First-principles data

At the r²SCAN+rVV10 level, Mo_Si near the a-SiO2/monolayer MoS2 interface (interface 2, depth 3.1 Å into a-SiO2, 4 oxygen neighbors) (remark: one site in one model; one charge is only metastable; includes a wider rearrangement of the stack; the defect moves or rebonds away from this site; not converged with the cell's size; the same calculation in HSE06 missed its lab check) shows a Fermi level at the 0/-1 charge-state crossover, relative to the monolayer MoS2 VBM of 2.41 eV.